Simulation summary

| compound | space group | system | method | remark | result |
|---|---|---|---|---|---|
| 3C-SiC | F-43m | Sc on C's site, charge +1, Sc relaxed off the site, like an interstitial beside a vacancy, no free-carrier scattering, 1e20 defects/cm³ | r2SCAN + T-matrix and Boltzmann transport | this method missed its lab check on dopants that give free carriers; the defect's scattering is probably a little low; may not be converged in the phonon mesh | lattice thermal conductivity κL at room temperature including only the force-constant perturbation of the defect 212 W/(m·K) |
| V_O near the a-SiO2/a-InGaZnO4 interface, model 2 | - | 4.4 Å into the amorphous InGaZnO4 from interface 2, at a site bonded to 1 Ga + 1 In + 1 Zn | r²SCAN | one site in one model; shallow levels aren't counted; the defect moves or rebonds away from this site; a lower structure may be missing | charge state stable throughout the band gap of amorphous InGaZnO4 2 e |
| acid-assisted Si–F hydrolysis of Si(OH)F2-F in water (acid: H3O⁺) | - | 3 further explicit waters, etchant at 1 mol/L, associative path | PBE0-D3(BJ)/SMD//B3LYP-D4 | this method missed its lab check; probably too high, as the hydronium must stay beside the bond | activation free energy at 25 °C (largest rise from the reactants or any earlier minimum) 75.8 kJ mol⁻¹; lg(k/s⁻¹) per bond from Eyring theory at 25 °C and c(etchant) = 1 mol/L -0.5 |
| formation of NiHCl(CO)3 from Ni(CO)3 and HCl by gas-phase oxidative addition | - | - | ωB97X-D3(BJ) | - | first reactant's Hirshfeld charge on nickel -0.04 e; r(Cl-H) for the reacting bond of reactant 2 1.28 Å; Mayer bond index for the Cl-H bond that reacts in the second reactant 0.99; Hirshfeld atomic charge q(Cl) in the second reactant -0.13 e |
| low-density amorphous structure of InGaZnO4 at 4.75 grams per cubic centimetre | - | Zn atom (bonded to 4 O; 2.70 Å from the defect) at interstitial H (charge +1; as a hydroxyl; nearest metals Ga at 2.4 Å, Zn at 2.5 Å, Zn at 2.7 Å, Zn at 2.7 Å and Zn at 3.2 Å) | r²SCAN | such values missed their lab check; a learned potential made the glass | electric quadrupole interaction constant C_Q(⁶⁷Zn) 28.4 MHz; EFG asymmetry parameter η 0.46 |
| monoclinic Ga2O3 | - | C at an interstitial site, net spin 1 μB at charge -1 and 0 μB at charge -2 | DD-r2SCAN | such barriers missed their lab check, and real ones can be far lower | height of the crossing point above the initial-state minimum in the configuration coordinate diagram, electron capture at q = -1 0.02 eV; activation barrier for capture of an electron at charge -1, Marcus model 0.02 eV |
| t-Hf0.5Zr0.5O2 (space group P42/nmc) co-doped with 6.25% Y and 3.12% Ge on cation sites plus 1.56% compensating V_O per O site | - | stress-free, one quasi-random Zr15Hf14Y2GeO63 cell | r2SCAN+rVV10 | - | mass density 7.983 g/cm3; effective polar optical phonon frequency 236 cm-1 |
| HF/TiO2(110) (rutile, 5.2 molecules nm⁻² adsorbed on the clean surface) | - | 1.15 nm² cell | r2SCAN+rVV10 | a rebuilt layer, which a real surface needn't reach; sensitive to the slab's thickness | broken backbonds per supercell 6 |
| SiH3OC(CH3)(CHC(CH3)(O)) surface species on Si-terminated NiSi2(111) | - | - | rev-vdW-DF2 | a lower, chelated state may have been missed | ΔZPE_ads 0 eV; net charge of the adsorbed species by Bader analysis -1.34 e; work function change upon adsorption at one adsorbate per 1.15 nm² -0.39 eV; ω_max of the adsorbate (harmonic) 3071 cm-1 |
| 2D In2Se3 (monolayer, structure type α-In2Se3) | - | at -4% biaxial strain, uniform polarization reversal at fixed lattice | r2SCAN+rVV10 | not checked against measurements | switching barrier 10.65 meV per 5-atom cell |
| epitaxial V strained to the in-plane lattice of Rh(100) | - | - | PBEsol | the same calculation in r2SCAN+rVV10 missed its lab check on wetting | energy cost per film atom of growing monolayer 1 from strain-free bulk metal (negative when wetting is favoured) -0.12 eV; difference in surface energy between the 1 ML-covered and clean substrate, film atoms referenced to the bulk metal -0.27 J/m²; first-monolayer subsurface energy relative to the surface overlayer, per atom (negative if burial is favoured) -1.12 eV |
| Ir | Fm-3m | freestanding (111) thin film (t = 3.11 nm), 14 atomic layers, with 7.8 H atoms/nm² adsorbed in an ordered layer on the top face | RPBE on rescaled r2SCAN geometries | not checked against measurements | adsorption energy per H atom relative to ½ H2 (negative = bound, no ZPE) -0.34 eV |
| [RuF(OH)4(H2O)]⁻ in aqueous solution | - | octahedral, triplet | B3LYP-D4/C-PCM with no outer waters | - | internuclear distance between the most positively charged H and the O bonded to it 0.973 Å; ZPE 211.3 kJ mol⁻¹; coordination number of Ru 6 |
| amorphous SiO2 surface with an OH density of 4.1 nm⁻² | - | tetrakis(ethylmethylamido)hafnium adsorbed on a full inhibitor layer of bis(dimethylamino)dimethylsilane (bound by SiMe2(NMe2)2 + H* → SiC4H12N* + C2H7N; 2.1 per nm²), less one molecule per cell,, 1.45 nm² cell | r2SCAN+rVV10 | one patch of a glass that a learned potential made; the reference layer relaxed to a lower form; the slab has a lower form | minimum interatomic distance between H of the adsorbed molecule and O of the substrate surface 2.51 Å; Hf height of the precursor above the pristine layer's top heavy atom 1.3 Å; Bader charge of the adsorbate 0.01 e |
| second transition state in the aqueous cleavage of the Hf-O bond of Hf(OH)3-OY(OH)2(H2O) (a cluster model of doped or mixed HfO2) by HF | - | 3 further explicit waters, etchant at 1 mol/L, a path on which the metal first binds the new group; at this point: Hf-O breaks | ωB97M-V/SMD//B3LYP-D4 | - | Wiberg bond order (WBO) of the hafnium–oxygen bond to the leaving group 0.07; IAO charge on the central Hf atom 1.81 e; IAO charge on the leaving O -0.94 e |
| BaPtSn3 | I4mm | r2SCAN structure | PBEsol + Boltzmann transport with a constant mean free path | the same calculation in r2SCAN missed its lab check | ordinary Hall coefficient for B ∥ a and ωcτ ≪ 1 at 295 K (RH < 0 for electrons) 0.911 ×10⁻¹⁰ m³/C; low-field ordinary Hall coefficient RH at 295 K for B ∥ c 6.90 ×10⁻¹⁰ m³/C; ordinary Hall coefficient R0 in the weak-field limit at 295 K, averaged over directions (negative for electron-like carriers) 2.91 ×10⁻¹⁰ m³/C |
| the reactant complex of the gas-phase reaction Ru(C2H5)Cp(CO)2 + Si(O)(OSiH3)3 → Ru(CH3CH)Cp(CO)2 + Si(OH)(OSiH3)3 | - | doublet; second reactant: a molecular model of a non-bridging oxygen, which is an Si-O radical; surface modeled: silica | r2SCAN-D4//ωB97X-D3(BJ) | not checked against measurements | enthalpy at 298 K with respect to the infinitely separated reactants -117.9 kJ mol⁻¹ |
| diffusion of the Si self-interstitial along the coincidence interface of Si-terminated CoSi2(111) with β-Si3N4(0001) | - | matched at 4:1 surface cells, rotated by 0°, Si3N4 strained by -1.2% and -1.2% | r²SCAN | this method missed its lab check; an idealized interface; the defect's lowest form includes an antisite, and might come apart | migration energy along [-101] 2.43 eV; migration energy along [1-21] 2.43 eV; lowest-direction migration energy relative to bulk -0.60 eV; migration barrier in the easiest direction minus the bulk's, plus the segregation energy -1.28 eV |
| zinc-blende BN | - | Al-on-B substitution, in the growth that favours it most, with chemical potentials relative to the elements of -0.63 eV for Al and 0 eV for B | r2SCAN with HSE06 band edges | not checked against measurements | defect formation energy at the valence band maximum (q = 0) 2.97 eV; defect formation energy at mid-gap 2.97 eV |
| beta-Si3N4 | - | Re-on-Si substitution, net spin 2 μB at charge +1 and 1 μB at charge 0 | HISS | - | total mass-weighted distortion ΔQ (+1/0) 1.66 amu^½ Å; ΔR_max between charge states +1 and 0 0.11 Å |
| amorphous In-Ga-Zn-O (In:Ga:Zn = 4:2:3) | - | O atom (neighbours Zn at 2.02 Å (which has 4 O), Zn at 2.05 Å (4 O), Zn at 2.11 Å (4 O), In at 2.13 Å (5 O); 2.62 Å from the defect) at an O vacancy (charge 0; the missing O was bonded to 2 In, 1 Ga and 1 Zn; nearest metals In at 1.7 Å, Zn at 1.9 Å, In at 2.5 Å, Ga at 2.6 Å and Zn at 3.5 Å) | LAK with a full core hole on r2SCAN geometries | such values missed their lab check; a learned potential made the glass; it may ionize in a larger cell | O K-edge NEXAFS onset shift referenced to the same atom without the defect -0.16 eV; ΔE_centroid (O K-edge XAS, relative to the same atom without the defect) -0.20 eV |
| the reaction Al(Me-amd)(C2H5)2* → Al(C2H5)2* + Me-amd* on Al/Ir-terminated IrAl(110) | - | Me-amd: N,N'-dimethylacetamidinate | rev-vdW-DF2 | this method puts whole depositions too far uphill | ΔE of reaction with adsorbates at infinite separation -0.12 eV |
| C2H5⁺ formation by elimination of neutral CF3 from gas-phase CF3CH2CH3⁺ | - | parent molecule: 1,1,1-trifluoropropane | ωB97M-V//ωB97X-D3(BJ) | not checked against measurements | dissociation energy at 0 K 0.85 eV |
| gas-phase abstraction from Ni(dmap)2 by atomic H to form Ni(CH3N(CH3)CH2CH(CH2)O)(dmap) and H2 | - | dmap: 1-dimethylamino-2-propoxide | transition-state theory with Eckart tunneling on ωB97M-V//ωB97X-D3(BJ) | not checked against measurements; spin-contaminated | log₁₀[k∞(100 °C)/(cm³ molec⁻¹ s⁻¹)] -15.9; log₁₀[k∞(200 °C)/(cm³ molec⁻¹ s⁻¹)] -14.8; log₁₀[k∞(300 °C)/(cm³ molec⁻¹ s⁻¹)] -14.0; log₁₀[k∞(400 °C)/(cm³ molec⁻¹ s⁻¹)] -13.5 |
| Hf0.5Zr0.5O2 (polar orthorhombic, No. 29) doped with Ga and Ta on 12.5% and 12.5% of the cation sites respectively | - | stress-free, one quasi-random Hf12Zr12Ga4Ta4O64 cell, uniform polarization reversal with oxygen crossing the cation planes, through Pbcm | PBEsol | not checked against measurements | ferroelectric switching barrier 134.4 meV per formula unit; relative energy of the reversed state (initial state = 0, dopants not redistributed) 1.8 meV per formula unit; c-axis spontaneous polarization, half the polarization change on switching 78.6 μC/cm2 |
| AlN(0001), with NH2 on three in four of the top Al atoms and NH3 on the rest | - | reaction N-H* + Ru(cymene)(chd) → N-Ru(chd)(cymene·H)* (Ru(cymene)(chd) = (1,3-cyclohexadiene)(p-cymene)ruthenium), 1.00 nm² cell | r2SCAN+rVV10 | not checked against measurements; the path runs on past a lower product; the polar slab has an unscreened field | reaction energy to the adsorbed products, relative to the separated reactants 1.34 eV |
| interstitially incorporated O2 molecule in amorphous indium-gallium oxide (In:Ga molar ratio of 1:5) | - | charge -2, as a peroxide ion, with O bonded to In at 2.12 Å, In at 2.22 Å, and O bonded to Ga at 1.92 Å, In at 2.55 Å | r²SCAN | a learned potential made the glass | bond length d(O-O) 1.513 Å; highest local vibrational mode frequency of the defect (harmonic, frozen host) 836 cm-1; mean atoms-in-molecules (AIM) charge of that oxygen -0.72 e |
| wurtzite BeO | P63mc | H at an interstitial site, charge +1, no free-carrier scattering, 1e20 defects/cm³ | r2SCAN + T-matrix and Boltzmann transport | this method missed its lab check on dopants that give free carriers; the defect's scattering is probably a little low; rough, as an atom is too loosely held to be harmonic | κ_lat perpendicular to c at room temperature 170 W/(m·K); lattice thermal conductivity along the c axis at room temperature 156 W/(m·K) |
| SiICH2CHCH2* → CH2CHCH2* + SiI* reaction on silicon-terminated MnP-type RhSi(011) (axes b < a < c) | - | - | harmonic transition-state theory on RPBE//rev-vdW-DF2 | - | log10 of the forward rate coefficient in s⁻¹ at 200 °C 6.2; log10 of the forward rate coefficient in s⁻¹ at 300 °C 7.6; log10 of the forward rate coefficient in s⁻¹ at 400 °C 8.7; log10 of the reverse rate coefficient in s⁻¹ per surface site at 300 °C, for unit coverages of the reacting species 5.7 |
| the reaction CH3NC* → CH3N* + C* on Al-terminated RuAl(100) | - | - | optB88-vdW//rev-vdW-DF2 | the same calculation in rev-vdW-DF2 missed its lab check | activation barrier relative to the adsorbed reactant 1.21 eV |
| TS2 for cleavage of the Sn–O bond of the SnO2 model cluster Sn(OH)3-OSn(OH)3 by HF in water | - | 4 further explicit waters, etchant at 1 mol/L, a path on which the metal first binds the new group; at this point: Sn-O breaks | B3LYP-D4/C-PCM | - | distance between the central Sn and the leaving O 3.146 Å; absolute value of the imaginary frequency 76 cm-1 |
| hydroxylated m-ZrO2(-111), bridging OH coverage 4.5 nm⁻² | - | reaction O-H* + RuO4 → O-RuO3(OH)*, 1.33 nm² cell | HSE06-D3(BJ)//r2SCAN+rVV10 | not checked against measurements; other bonds change too | reaction energy to the adsorbed products, relative to the separated reactants -1.11 eV |